Computed values

- YInAlN3 (space group I4mm), on the lattice of YInGaN3: DFT-PBE harmonic mean of the directional hole effective masses 0.252 m_e
- Al2BN4Y (space group Pm, #6), cell parameters taken from ScAl2BN4: DFT-PBE harmonic mean of the directional hole effective masses 1.944 m_e
- 15R-SiC (space group R3m), +0.5% biaxial strain in the (0001) plane: DFT-PBEsol harmonic mean of the directional hole effective masses 0.615 m_e, E_strained − E_unstrained 0.949 meV atom⁻¹, direction-averaged in-plane stress σip (positive for tension) 2.923 GPa [measured: unstrained SiC (alpha, wurtzite, P63mc): hole mass = 1 m_e (300 K)]
- BaAl2SnO6 (space group R32): DFT-PBE harmonic mean of the directional hole effective masses 1.209 m_e
- AsBa3O8P (space group R3m, #160), +4.5% uniaxial strain parallel to [0001]: DFT-PBE harmonic mean of the directional hole effective masses 3.022 m_e, E_strained − E_unstrained 8.284 meV atom⁻¹, uniaxial stress (tension positive) 3.663 GPa
- CdMgO4Zn2 (space group Pmm2, #25), under biaxial strain of -1% in the (100) plane: DFT (LDA) (remark: doubtful) harmonic mean of the directional hole effective masses 0.598 m_e
- rock-salt SrSe (space group Fm-3m), -1.2% uniaxial strain along [001]: GLLB-SC harmonic mean of the directional hole effective masses 0.515 m_e
- Al3La2O9Y (space group P4/mmm, #123), under biaxial strain of +1.5% in the (001) plane: LAK (remark: doubtful) harmonic mean of the directional hole effective masses 0.955 m_e